compound & system & method & remark & result \\
\hline
Cl interstitial near the amorphous HfO$_{2}$/amorphous InGaZn$_{4}$O$_{7}$ interface & 3.2 Å into the amorphous InGaZn4O7 from interface 2, bonded to 3 Hf + 1 In + 1 Zn at charge +3, bonded to 2 Zn at charge -1 & HISS & one site in one model; a metastable level in HSE06; not converged with the cell's size; the same calculation in HSE06 missed its lab check & transition level above valence band of amorphous InGaZn4O7 (+1/0) 1.99 eV \\
In interstitial near the amorphous Al$_{2}$O$_{3}$/amorphous InGaZn$_{4}$O$_{7}$ interface & 1.6 Å into amorphous InGaZn$_{4}$O$_{7}$ from interface 2, bonded to 5 O at charge +3 and to 4 O + 1 Zn at charge +1 & DFT (r2SCAN) & one site in one model; one charge is only metastable; the glass itself may hold the carrier; includes a wider rearrangement of the stack; the defect moves or rebonds away from this site; not converged with the cell's size; the same calculation in HSE06 missed its lab check & transition level above valence band of amorphous InGaZn4O7 (+2/+1) 1.37 eV \\